Calculated properties

Task: estimate the DFT-r2SCAN result for the Y3NbO7(210) surface in P-1 (terminated by 2 O over O, O, 2 O and O).
Answer: surface energy σ 1.1 J/m^2

Task: estimate the r²SCAN with HSE06 band edges result for a missing niobium atom in ilmenite-type LiNbO3 in R-3.
Answer: number of unpaired electrons per defect of charge -3 0.00 and number of unpaired electrons per defect of charge -5 0.00

Task: estimate the r²SCAN+rVV10 result for the Tl2Cu2Hf3Se8(001) surface in C2/m (terminated by Se over Hf and Se).
Answer: directionally averaged tensile surface stress 0.8 N/m

Q: What does DFT-HSE06 give for O on N's site in MgNH in P6/m (site 6j at 0.14 0.63 0)?
A: The (1+/1−) transition level above the valence band is 2.95 eV and the (1+/1−) transition level below the conduction band is 0.56 eV.